Calculated properties

Ca2ZnBi2 [Cmc21, No. 36] / r²SCAN+rVV10 / K/G 1.66 / longitudinal speed of sound 3.20 km s⁻¹ / shear sound velocity 1.85 km s⁻¹ / average sound speed v_avg 2.06 km s⁻¹ / Debye temperature 199 K / minimum lattice contribution to the thermal conductivity 0.41 W m-1 K-1
FeIr5Al4 [P4/mmm, No. 123] / DFT (r2SCAN) (remark: metallic, and in good metals electrons carry most of the heat) / K/G 1.98 / longitudinal speed of sound 5.51 km s⁻¹ / shear sound velocity 3.02 km s⁻¹ / average sound speed v_avg 3.37 km s⁻¹ / Debye temperature 422 K / minimum lattice contribution to the thermal conductivity 1.1 W m-1 K-1
Ti2Ni4Zn3 [C2/m, No. 12] / DFT (r2SCAN) (remark: metallic, and in good metals electrons carry most of the heat) / K/G 2.80 / longitudinal speed of sound 5.59 km s⁻¹ / shear sound velocity 2.75 km s⁻¹ / average sound speed v_avg 3.09 km s⁻¹ / Debye temperature 397 K / minimum lattice contribution to the thermal conductivity 1.2 W m-1 K-1
Ag5Ga [C2/m, No. 12] / DFT (r2SCAN) (remark: metallic, and in good metals electrons carry most of the heat) / K/G 4.61 / longitudinal speed of sound 3.62 km s⁻¹ / shear sound velocity 1.49 km s⁻¹ / average sound speed v_avg 1.68 km s⁻¹ / Debye temperature 195 K / minimum lattice contribution to the thermal conductivity 0.55 W m-1 K-1